Compound & Symmetry & Method & Remark & Formation energy per atom [eV atom⁻¹] \\
\hline
CaCd$_{2}$ZnO$_{4}$ & P3m1 & PBE & doubtful: it includes the strain energy of another functional's geometry & -1.46 \\
ScYAl$_{2}$O$_{6}$ & P4/mmm & r2SCAN & doubtful: it includes the strain energy of another functional's geometry & -3.33 \\
C15 TiCo$_{2}$ & - & PBE & - & -0.31 \\
TaP$_{2}$SbO$_{10}$ & P4mm & MACE-MPA-0 (machine-learned potential) & - & -1.65 \\